Computed values

When Ba2Pd3PtSn4 (P-4m2, No. 115) is calculated with r2SCAN meta-GGA, the electrons per atom (filled shells, Ba 5p) is 6.0, the band centre from the Fermi level (filled shells, Ba 5p) is -13.45 eV, the electrons per atom (filled shells, Pd 4d) is 9.4, the band centre from the Fermi level (filled shells, Pd 4d) is -3.10 eV, the electrons per atom (filled shells, Pt 5d) is 9.2 and the band centre from the Fermi level (filled shells, Pt 5d) is -3.19 eV.

When PbBiPuO6 (P-31c, No. 163) is calculated with r2SCAN meta-GGA, the energy above hull is 92 meV/atom, the cohesive energy is 4.62 eV/atom, the density is 8.49 g/cm³ and the formation energy with spin-orbit coupling is -1.766 eV/atom.

When Sn4AsTe2S (P2/m, No. 10) is calculated with r2SCAN+rVV10, the states at the Fermi level per eV per atom of its element (Sn 5s) is 0.15, the states at the Fermi level per eV per atom of its element (Sn 5p) is 0.16, the states at the Fermi level per eV per atom of its element (As 4s) is 0.025, the states at the Fermi level per eV per atom of its element (As 4p) is 0.48, the states at the Fermi level per eV per atom of its element (Te 5s) is 0.017 and the states at the Fermi level per eV per atom of its element (Te 5p) is 0.31.

When La12Ni6P (Im-3, No. 204) is calculated with r2SCAN meta-GGA, the volume is 27.3 Å³/atom.

When BaN (Cmmm, No. 65) is calculated with r2SCAN+rVV10, the mean Bader basin volume (Ba) is 36.2 Å³ and the mean Bader basin volume (N) is 15.4 Å³.

When 99Ru Mössbauer spectroscopy of V3Ru2Rh (P4/mmm, No. 123) is calculated with r2SCAN meta-GGA, the isomer shift against Ru metal (Ru) is 0.07 mm/s, the quadrupole coupling (Ru) is 0.02 mm/s, the field gradient Vzz (Ru) is 0.29 ×10²¹ V/m² and the field gradient's asymmetry (Ru) is 0.00.

When YMg5 (P6/mmm, No. 191) is calculated with r2SCAN meta-GGA, the permittivity at 633 nm (ε1) is -12 and the permittivity at 633 nm (ε2) is 26.

When TlCe(SO4)2 (R-3m, No. 166) is calculated with r2SCAN+U, the distance to the next valence band of its spin is 1.93 eV and the distance to the valence top of the other spin is 1.96 eV.

We ran r2SCAN+rVV10 on KLiPa2Se5 (I4/mcm, No. 140) and found that its magnetisation is 0.10 T.

We ran r2SCAN+U on thortveitite-type Cu2As2O7 and found that its field gradient Vzz (Cu) is 23.2 ×10²¹ V/m², its field gradient's asymmetry (Cu) is 0.15, its quadrupole coupling size (Cu) is 124 MHz, its highest NQR line (Cu) is 62.1 MHz, its field gradient Vzz (As) is 14.9 ×10²¹ V/m² and its field gradient's asymmetry (As) is 0.07.

We ran r2SCAN meta-GGA on Cu2GaTeSe2 (Cc) and found that its mean Bader basin volume (Cu) is 15.4 Å³, its mean Bader basin volume (Ga) is 15.8 Å³, its mean Bader basin volume (Te) is 33.9 Å³ and its mean Bader basin volume (Se) is 28.4 Å³.

We ran r2SCAN+rVV10 on Cs2MnTe3 (Cmcm, No. 63) and found that its volume is 40.8 Å³/atom.